At the r²SCAN+rVV10 level, SiH2(NEt2)2 adsorbed on amorphous SiO2 with 4.1 Si-CH3 per nm² (coverage 0.69 per nm², intact) (remark: not checked against measurements; one small patch, and a learned potential made the glass) shows a ΔE_ads (negative means binding) of -0.72 eV.

At the RPBE-D3//r²SCAN+rVV10 level, Cl* on AlN(10-10) (1 OH per top-layer Al, 1 H per top-layer N) (coverage 1.08 per nm²) (remark: not checked against measurements; the surface is metastable, as it has a lower form) shows a ΔE_ads (negative means binding) of -0.78 eV and an adsorption energy using one-half the total energy of free Cl2 as the zero of 0.52 eV.

According to RPBE-D3//r²SCAN+rVV10, NMe3 adsorbed on Si(100)-(2×1), with one OH and one H on each dimer, and every OH on the same side of the row (coverage 0.85 per nm², intact) (remark: not checked against measurements) has a ΔE_ads (negative means binding) of -0.70 eV.

According to RPA+rSE@PBEsol//r²SCAN+rVV10, HCl on chlorinated r-TiO2(110) with terminal and bridging Cl densities of 2.6 and 2.6 nm⁻² (coverage 0.87 per nm², intact) (remark: not checked against measurements; depends on the slab's thickness) has a ΔE_ads (negative means binding) of -0.69 eV.

According to rev-vdW-DF2, NH3 adsorbed on TiN(111), with a full layer of O in the places of the next N (coverage 1.08 per nm², intact) (remark: not checked against measurements; an idealized termination) has a ΔE_ads (negative means binding) of -0.61 eV.

According to r²SCAN+rVV10, fluorinated m-ZrO2(-111) (18.0 F/nm²) with adsorbed F2 (coverage 0.75 per nm², intact) (remark: not checked against measurements; the surface is metastable, as it has a lower form; at best metastable, as a reacted form is lower in r2SCAN+rVV10) has a ΔE_ads (negative means binding) of -0.22 eV.

At the r²SCAN+rVV10 level, HfBr4 on an otherwise clean Ru(0001) surface (coverage 0.99 per nm², intact) (remark: this method missed its lab check) shows a ΔE_ads (negative means binding) of -3.73 eV.

At the RPBE-D3//r²SCAN+rVV10 level, AsH3 on the (0001) face of β-Si3N4 with surface densities of 6.0 nm⁻² F and 6.0 nm⁻² NH (coverage 0.67 per nm², intact) (remark: not checked against measurements) shows a ΔE_ads (negative means binding) of -0.27 eV.

At the RPBE//rev-vdW-DF2 level, CH3Cl adsorbed on Ir(111) (remark: the same calculation in rev-vdW-DF2 missed its lab check) shows a binding energy to the surface (negative if bound) of 0.13 eV and a ΔE_form with CH4, HCl and H2 gases as the energy reference of 1.07 eV.

At the r²SCAN+rVV10 level, SiPh(OMe)3 adsorbed on hydroxylated monoclinic HfO2(-111), with 2.3 terminal OH and 2.3 bridging OH per nm² (coverage 0.76 per nm², intact) (remark: not checked against measurements) shows a ΔE_ads (negative means binding) of -2.31 eV.

At the r²SCAN+rVV10//rev-vdW-DF2 level, SiCl3N(CH3)2 adsorbed at the Ni-terminated (100) face of δ-Ni2Si, with axes b < a < c (remark: the same calculation in rev-vdW-DF2 missed its lab check) shows a binding energy to the surface (negative if bound) of -1.70 eV and a formation energy referenced to gas-phase CH4, NH3, SiH4, HCl and H2 of -2.71 eV.

According to rev-vdW-DF2//r²SCAN+rVV10, HNO3 on hydroxylated α-Al2O3(0001) with 15.3 bridging OH per nm² (coverage 0.73 per nm², intact) (remark: not checked against measurements) has a ΔE_ads (negative means binding) of -0.97 eV.

According to vdW-DF2, Ti(OtBu)4 adsorbed on bare Cu(111) (coverage 0.67 per nm², intact) (remark: the same calculation in r2SCAN+rVV10 missed its lab check) has a ΔE_ads (negative means binding) of -0.80 eV.

At the optB88-vdW//rev-vdW-DF2 level, SiF2(CH3)2/Mo(110) (remark: the same calculation in rev-vdW-DF2 missed its lab check) shows a binding energy to the surface (negative if bound) of -0.54 eV and a formation energy with CH4(g), SiH4(g), HF(g) and H2(g) as reference species of -2.98 eV.

At the RPBE-D3//r²SCAN+rVV10 level, Si2Cl6 on the bare surface of amorphous InGaZnO4 (coverage 0.86 per nm², intact) (remark: not checked against measurements; one small patch, and a learned potential made the glass; at best metastable, as a reacted form is lower in r2SCAN+rVV10) shows a ΔE_ads (negative means binding) of -1.28 eV.

At the RPBE//rev-vdW-DF2 level, Al(C2H5)F2* on Al-terminated RuAl(100) (remark: the same calculation in rev-vdW-DF2 missed its lab check) shows a binding energy to the surface (negative if bound) of -1.71 eV and a formation energy ΔEf with respect to solid aluminum and gaseous CH4, HF and H2 of -2.65 eV.

According to rev-vdW-DF2//r²SCAN+rVV10, WF6 adsorbed on bare MgO(100) (coverage 0.71 per nm², intact) (remark: not checked against measurements; a bond of the surface opens) has a ΔE_ads (negative means binding) of -1.77 eV.

According to rev-vdW-DF2//r²SCAN+rVV10, SiF4/hydroxylated bixbyite Y2O3(111), bridging OH density 3.1 nm⁻² (coverage 0.52 per nm², intact) (remark: not checked against measurements) has a ΔE_ads (negative means binding) of -2.17 eV.